Simulation summary

Compound & Symmetry & Method & Result \\
\hline
K4Ge2O[B4O8(OH)]2 & C2/c & r²SCAN & EFG Vzz (Ge) -6.50 ×10²¹ V/m²; asymmetry parameter of the electric field gradient at Ge 0.67; Ge quadrupolar coupling constant CQ (absolute value) 30.8 MHz; maximum germanium nuclear quadrupole resonance (NQR) frequency 4.94 MHz; EFG Vzz (H) 3.70 ×10²¹ V/m²; asymmetry parameter of the electric field gradient at H 0.06 \\
BaIrBi3 & Pmn21 & r2SCAN+rVV10 & EFG Vzz (Ba) -6.44 ×10²¹ V/m²; asymmetry parameter of the electric field gradient at Ba 0.77; Ba quadrupolar coupling constant CQ (absolute value) 36.8 MHz; maximum barium nuclear quadrupole resonance (NQR) frequency 20.1 MHz \\
Li6Cr2O7 & P-1 & r2SCAN+U & EFG Vzz (Cr) -6.32 ×10²¹ V/m²; asymmetry parameter of the electric field gradient at Cr 0.32; Cr quadrupolar coupling constant CQ (absolute value) 22.9 MHz; maximum chromium nuclear quadrupole resonance (NQR) frequency 11.6 MHz \\
PbPu(AsO4)2 & C2/m, No. 12 & r²SCAN & EFG Vzz (Pb) -18.5 ×10²¹ V/m²; asymmetry parameter of the electric field gradient at Pb 0.45; EFG Vzz (As) -7.59 ×10²¹ V/m²; asymmetry parameter of the electric field gradient at As 0.30; As quadrupolar coupling constant CQ (absolute value) 57.0 MHz; maximum arsenic nuclear quadrupole resonance (NQR) frequency 28.9 MHz \\